DFT results

## zinc-blende GaAs (F-43m), Cu on Ga's site next to Ga on As's site, charge -2, atom: Cu with 3 As at 2.33 Å and 1 Ga at 2.66 Å, part of the defect
HSE06 ΔSCF on r²SCAN geometries results
remark: such values missed their lab check, which had only other elements; one k-point can split like atoms by about 0.3 eV
core-level Cu 2p binding-energy shift (relative to Cu on Ga's site at charge -2): 0.65 eV